intermediate of the gas-phase ligand exchange Nb((CH3)3CN)(N(CH3)2)3 + Al(CH3)2Cl → Nb((CH3)3CN)(N(CH3)2)2Cl + Al(N(CH3)2)(CH3)2, 2S+1 = 1, both reactant-side and product-side bonds present; ωB97X-D3(BJ); Al-N distance (bond that the reaction forms): 1.93 Å; Al-N Mayer bond order (bond that the reaction forms): 0.58
intermediate of the AlF2(H2O)-NHAl(OH)2(H2O) + HF reaction (AlN cluster model, Al–N cleavage, in water), 3 further explicit waters, etchant at 1 mol/L, a path on which the metal first binds the new group; at this point: with the bond whole and a new group other than water on the metal; B3LYP-D4/C-PCM; Al-N distance (bond to the leaving group): 1.999 Å